Calculations on LiPuCl6 (P-31m, no. 162) with r²SCAN+rVV10 yield a m_e* (DOS) of 9.9 m_e, a N_C (300 K) of 7.8e+20 cm^-3, an E(next same-spin CB) − E(lowest CB) of 0.16 eV, a m_h of 6.0 m_e, a hole density-of-states effective mass of 8.2 m_e and an effective density of states at the valence band edge at room temperature of 5.8e+20 cm^-3.
With r²SCAN+U+rVV10, we obtain for Rb2KVCl6 (C2/m, no. 12) a shortest V–Cl bond length of 2.39 Å, a shortest K–Cl bond length of 2.96 Å and a shortest Rb–Cl bond length of 3.31 Å.
With r²SCAN+rVV10, we obtain for BaTiSe3 (C2221, no. 20) (remark: elastically unstable) an elastic stiffness C44 of -2.1 GPa, an elastic stiffness C55 of 0.5 GPa and an elastic stiffness C66 of 25.6 GPa.
With r²SCAN, we obtain for Sc2CuAu (P4/mmm, no. 123) a volume of 18.3 Å^3/atom.
With r²SCAN+rVV10 shifted to the HSE06 gap, we obtain for Sb4Te3Se3 (Cm) a calculated energy difference ΔE (absorption onset minus band gap) of 0.28 eV, a direct optical absorption onset E_onset at 10 μm⁻¹ of 1.07 eV, a direct absorption coefficient at 589 nm of 76 per μm and a photovoltaic efficiency limit of a 0.5 μm film from direct optical transitions of 5.2 %.
With r²SCAN, we obtain for Ca2CrH6 (Fm-3m, no. 225) a N_3d(E_F) of Ca in states/(eV·Ca atom) of 0.16, a N_3d(E_F) of Cr in states/(eV·Cr atom) of 1.74 and a N_1s(E_F) of H in states/(eV·H atom) of 0.004.
With r²SCAN, we obtain for LiCa4F10 (C2/m, no. 12) a m* of holes at 18° from the normal to (100) of 2.6 m_e, a hole eff. mass (b direction) of 2.9 m_e and a m_h at 18° to [001] of 6.8 m_e.
Calculations on KLi2VS4 (Ama2, no. 40) with r²SCAN+rVV10 yield an energy separation ΔE to the next valence band of 0.55 eV.
Calculations on C16H28N2O5 (P1) with r²SCAN+rVV10 yield a shortest H–O bond length of 0.97 Å, a shortest C–H bond length of 1.08 Å, a shortest C–O bond length of 1.23 Å and a shortest C–N bond length of 1.33 Å.
Calculations on FeAlCrO4 (C2/c, no. 15) with r²SCAN+U yield an elastic stiffness C11 of 253 GPa, an elastic stiffness C12 of 172 GPa, an elastic stiffness C13 of 164 GPa, an elastic stiffness C22 of 258 GPa, an elastic stiffness C23 of 158 GPa and an elastic stiffness C33 of 287 GPa.
Calculations on GaVO4 (Pnc2, no. 30) with r²SCAN yield an elastic stiffness C44 of 23.0 GPa, an elastic stiffness C55 of 87.5 GPa and an elastic stiffness C66 of 125 GPa.
With r²SCAN, we obtain for Yb2Cr2C3 (C2/m, no. 12) a chromium electric field gradient (V_zz) of -3.77 ×10²¹ V/m², a η_Q(Cr) of 0.92, a modulus of the chromium nuclear quadrupole coupling e²Qq/h of 13.7 MHz and a highest nuclear quadrupole resonance frequency of chromium of 7.74 MHz.